Computed values

compound  case  theory  remark  energy relative to the B1 phase [meV per formula unit]
wurtzite CaO with 2 Zn on Ca sites in a 16-formula-unit supercell  one quasi-random cell, stress-free  HSE06 on r²SCAN+rVV10 geometries  not checked against measurements; the wurtzite cell's phonons weren't tested  104.7